Simulation summary

With r2SCAN+rVV10, we obtain for the reaction O-SiH2(NHtBu)* + H2O2 → O-SiH(NHtBu)(OH)* + H2O (oxidant's insertion; following O-H* + SiH2(NHtBu)2 → O-SiH2(NHtBu)* + tBuNH2; the grafted Si is bonded to one O of the surface) on OH-terminated α-cristobalite SiO2(101) with 4.9 OH nm⁻² as single silanols (computational cell spanning 1.63 nm^2) a ZPE contribution to Ea (from the adsorbed state) of -0.08 eV, a ZPE contribution to the barrier height measured from the separated reactants of -0.02 eV, a zero-point energy correction to the adsorption energy before reaction of 0.06 eV and a ΔZPE (separated reactants → separated products) of 0.01 eV.